Compound & Case & Method & Remark & Mean size of the quadrupole coupling C_Q of ⁶⁷Zn (highest of 8 quenched samples) [MHz] & Scatter (1σ) of the mean size of the quadrupole coupling C_Q of ⁶⁷Zn (over 8 quenched samples) [MHz] & Mean size of the quadrupole coupling C_Q of ⁷¹Ga (mean over 8 quenched samples) [MHz] & Mean size of the quadrupole coupling C_Q of ⁷¹Ga (lowest of 8 quenched samples) [MHz] & Mean size of the quadrupole coupling C_Q of ⁷¹Ga (highest of 8 quenched samples) [MHz] & Scatter (1σ) of the mean size of the quadrupole coupling C_Q of ⁷¹Ga (over 8 quenched samples) [MHz] \\
\hline
low-density amorphous InGaZnO4 (4.75 g/cm³) & defects: none & r²SCAN with semicore states & such values missed their lab check; a learned potential made the glass & 33.5 & 2.7 & 19.0 & 17.7 & 20.2 & 0.9 \\